[HSE06 on r²SCAN geometries] zinc oxide (ZnO) [P6₃mc, no. 186], As on O's site at the I1 stacking fault on (0001), charge -1 (remark: not checked against measurements): dopant segregation energy at the site closest to the fault plane, taken from the side of the polar fault with the lower dopant energy, negative values meaning segregation is favored = -0.068 eV
[PBE0-D3(BJ)/SMD//B3LYP-D4] the aqueous cleavage of the Ge-N bond of Ge(OH)3-NHGeH3 (a cluster model of germanium oxynitride) by F⁻, 3 further explicit waters, etchant at 1 mol/L, associative path (remark: this method missed its lab check): Gibbs energy of activation at 25 °C taken as the largest increase from the reactants or any preceding minimum = 44.8 kJ mol⁻¹, log₁₀(k_TST/s⁻¹) per bond (25 °C, [etchant] = 1 M) = 4.9
[PBEsol ΔSCF on r²SCAN geometries] tungstenite (tungsten disulfide) [P6₃/mmc, no. 194], missing S atom next to S-site Cl, 2H polytype, at the measured lattice, charge -1, atom: S with 3 W at 2.40 to 2.46 Å and 1 Cl at 3.10 Å, 3.1 Å from the defect (remark: such values missed their lab check, which had only other elements): S 2p XPS chemical shift relative to the defect-free host = -0.60 eV
[r²SCAN+rVV10] Gd-substituted polar orthorhombic Hf₀.₅Zr₀.₅O₂ with Gd on 6.25% of cation sites and 1.56% of the O sites vacant to compensate it, (001) film at +2% biaxial strain, one quasi-random Hf15Zr15Gd2O63 cell, single domain, axis 1 the long one and 3 along the polarization as counted from fluorite (remark: not checked against measurements): d33,f along the film normal = -6.16 pm/V
[ωB97M-V//ωB97X-D3(BJ)] gaseous Al(CH2Ph)Cl2, name: (benzyl)dichloroaluminium: vertical IE = 8.66 eV, adiabatic ionisation energy = 8.24 eV
[rev-vdW-DF2] BCl3 adsorbed on bare cubic TaN(100), distorted, coverage 0.65 per nm², intact (remark: the same calculation in r2SCAN+rVV10 missed its lab check; distant slab atoms move, so it may depend on the cell's size; the thin slab distorts; the surface is metastable, as it has a lower form; a bond of the surface opens): E_slab+ads − E_slab − E_ads,free = -2.59 eV
[r²SCAN-D4/SMD//B3LYP-D4] oxidation of the Si–H bond in SiHF₂-H by peracetic acid in aqueous solution, 3 further explicit waters, etchant at 1 mol/L, multistep oxidation (remark: this method missed its lab check): free energy of the pre-reaction complex with respect to the isolated reactants at 25 °C = 25.1 kJ mol⁻¹, Gibbs free energy of the first transition state (Si-O bond formation and H transfer) relative to the separated reactants at 25 °C = 18.3 kJ mol⁻¹, ΔG(separated reactants → intermediate adduct) at 25 °C = 16.0 kJ mol⁻¹, ΔG(25 °C) for separated reactants → TS2 (Si–H and O–O cleavage with H–O formation and H transfer) = 22.5 kJ mol⁻¹, ΔG(separated reactants → product complex) at 25 °C = -436.9 kJ mol⁻¹
[HSE06] cristobalite-like germanium diselenide [I4̄2d, no. 122], interstitial O atom, with the pure elements as reservoirs (remark: a lower state may be missing; the guest may have taken a host atom's site; not checked against measurements): formation energy ΔE_f with the Fermi level at the center of the bandgap = -0.58 eV, favoured charge state with the Fermi energy at the middle of the band gap = 0.00 e, defect formation energy at the valence band maximum (q = 0) = -0.58 eV
[r²SCAN+rVV10] bare copper(111), tricarbonyl(trimethylenemethane)ruthenium adsorbed on a full inhibitor layer of methanethiol (bound by MeSH → CH3S* + ½ H2; 6.1 per nm²), less one molecule per cell,, 1.48 nm² cell (remark: not checked against measurements): adsorption energy for molecular (undissociated) adsorption, negative if favorable = -0.82 eV
[optB88-vdW//rev-vdW-DF2] bond-breaking step that turns adsorbed PH₂ into adsorbed PH plus hydrogen adatom on Al/Ni-terminated NiAl(110) (remark: the same calculation in rev-vdW-DF2 missed its lab check): activation barrier relative to the adsorbed reactant = 0.30 eV
[transition-state theory on HSE06-D3(BJ)//r²SCAN+rVV10] amorphous Si₃N₄ film surface with NH₂ and NH site densities of 4.3 and 4.3 nm⁻², respectively, reaction [CH3O3S]* + Ru(EtCp)2 → EtCp* + [CH3O3S]Ru(EtCp) (Ru(EtCp)2 = bis(ethylcyclopentadienyl)ruthenium) at a full inhibitor layer of methanesulfonic acid (bound by MeSO3H + NH2* → CH3SO3* + NH3; 3.4 per nm²), less one molecule per cell,, 1.16 nm² cell, gas at 10 Pa (remark: not checked against measurements; from a constrained structure, not a true saddle; its edge-sharing tetrahedra may be unusually reactive; one patch of a glass that a learned potential made; the slab has a lower form; with estimated vibrations): log k (base 10, k in s⁻¹) for the surface reaction from the adsorbed state at 250 °C = -40.2
[rev-vdW-DF2] CH₃CNHCH₃* dissociation to CH₃CNHCH₂* + H* at the (111) surface of rhodium (remark: this method missed its lab check): activation barrier relative to the adsorbed reactant = 0.84 eV
[rev-vdW-DF2//r²SCAN+rVV10] Mo(110) + 8.0 F nm⁻² (terrace), etch step *MoOF2 + *F → MoOF3(g) (the Mo is an adatom, and takes F from the terrace), 1.12 nm² cell (remark: not checked against measurements; a structure isn't fully relaxed): barrier height measured from the initial state of the reaction path = 0.50 eV, activation energy of the reverse reaction, measured from the adsorbed products = 0.20 eV
[r²SCAN+rVV10] Si(100)-(2×1), with one Br on each dimer atom, etch step (*Si)SiBr3 → *SiBr + SiBr2(g) (SiBr2 leaving; once the site has reacted with 2 HBr), 1.18 nm² cell (remark: includes the strain of a crowded layer): Si-Br separation at the saddle point (bond formed in the reaction) = 2.68 Å, r(Si-Br) at the TS, bond broken = 2.40 Å, Si···Si separation in the transition state, a bond that is broken = 2.90 Å, ω_imag at the TS, lower bound on its absolute value = 113 cm⁻¹
[r²SCAN+rVV10] a-SiO₂ with an OH site density of 4.1 sites/nm², reaction O-H* + RuO4 → O-RuO3(OH)* at a full inhibitor layer of CF3COOH (bound by CF3COOH + OH* → C2O2F3* + H2O; 3.4 per nm²), 1.45 nm² cell (remark: not checked against measurements; one patch of a glass that a learned potential made; the slab has a lower form): transition-state level, with the zero of energy at the separated reactants = 1.36 eV, activation barrier relative to the adsorbed state = 1.82 eV, shift of the transition-state energy by the inhibitor, inhibited less uninhibited surface, each at its best site = 0.72 eV, reaction energy from the separated reactants to the adsorbed products = 1.25 eV
[ωB97M-V//ωB97X-D3(BJ)] gas-phase dissociation Sr(allyl)2⁺ → Sr(allyl)⁺ + allyl (remark: not checked against measurements): dissociation energy (T = 0 K) = 0.86 eV